Calculated properties

crystal; space group; case; theory; remark; transverse orbital magnetoresistance Δρ/ρ (averaged over three axes, with field times mean free path at 100 T nm) [%]; transverse orbital magnetoresistance Δρ/ρ (averaged over three axes, with field times mean free path at 1000 T nm) [%]; longitudinal orbital magnetoresistance Δρ/ρ (averaged over three axes, with field times mean free path at 100 T nm) [%]; longitudinal orbital magnetoresistance Δρ/ρ (averaged over three axes, with field times mean free path at 1000 T nm) [%]
hexagonal NaZn4Sb3; P63/mmc, no. 194; r2SCAN-relaxed structure; LAK + Boltzmann transport with a constant mean free path; "not checked against measurements; its Fermi surface is small, so slight doping could change this greatly; it has a gap, or nearly one, in some functional, so may be no metal"; 11; 220; 3.7; 15
rhombohedral Li2BaMg2Si2; R-3m, no. 166; r2SCAN-relaxed structure; PBEsol + Boltzmann transport with a constant mean free path; "not checked against measurements; it has a gap, or nearly one, in some functional, so may be no metal"; 2.2; 99; 0.73; 18
rock-salt tin arsenide; Fm-3m, no. 225; r2SCAN-relaxed structure; LAK + Boltzmann transport with a constant mean free path; not checked against measurements; 0.21; 8.4; 0.051; 3.1
tetragonal PdTl2; I4/mcm, no. 140; r2SCAN-relaxed structure; r2SCAN + Boltzmann transport with a constant mean free path; not checked against measurements; 3.0; 87; 1.4; 27
cubic HfSn; P213, no. 198; r2SCAN-relaxed structure; r2SCAN + Boltzmann transport with a constant mean free path; "not checked against measurements; the lattice has imaginary phonons at 295 K in one or more functionals"; 0.88; 37; 0.55; 18
tetragonal Au2Be; I4/mmm, no. 139; r2SCAN-relaxed structure; LAK + Boltzmann transport with a constant mean free path; not checked against measurements; 1.4; 30; 0.58; 9.2
NaAuSn; Pnma; r2SCAN structure, axes b < a < c; r2SCAN + Boltzmann transport with a constant mean free path; not checked against measurements; 1.3; 37; 0.60; 11
orthorhombic La2Rh3Si5; Ibam, no. 72; r²SCAN meta-GGA geometry, axes labelled b, a, c from longest to shortest; HSE06 + Boltzmann transport with a constant mean free path; not checked against measurements; 5.7; 110; 2.7; 34
triclinic Hf3Ni7; P-1, no. 2; r2SCAN-relaxed structure, a < b < c; r2SCAN + SOC + Boltzmann transport with a constant mean free path; not checked against measurements; 2.7; 71; 1.5; 33
Pd5InSe; P4/mmm; r2SCAN structure; r2SCAN + Boltzmann transport with a constant mean free path; not checked against measurements; 1.4; 40; 0.77; 17
Zr2PbC MAX phase; -; r2SCAN-relaxed structure; LAK + Boltzmann transport with a constant mean free path; not checked against measurements; 1.4; 37; 0.73; 12
LiCaPb; P-6m2; r2SCAN structure; r2SCAN + SOC + Boltzmann transport with a constant mean free path; not checked against measurements; 1.1; 42; 0.075; 1.2
CsCl-type TiRu; -; r2SCAN-relaxed structure; HSE06 + Boltzmann transport with a constant mean free path; not checked against measurements; 0.55; 39; 0.029; 0.55
orthorhombic Y3Cu4Ge4; Immm, no. 71; r2SCAN-relaxed structure, a < b < c; r2SCAN + SOC + Boltzmann transport with a constant mean free path; not checked against measurements; 1.6; 39; 0.52; 10
orthorhombic CaPtGe; Pnma, no. 62; r2SCAN-optimized geometry with lattice parameters b < a < c; r2SCAN + SOC + Boltzmann transport with a constant mean free path; not checked against measurements; 2.5; 45; 0.57; 13
cubic SrTl; Pm-3m, no. 221; r2SCAN-relaxed structure; r2SCAN + Boltzmann transport with a constant mean free path; not checked against measurements; 1.2; 27; 0.23; 3.4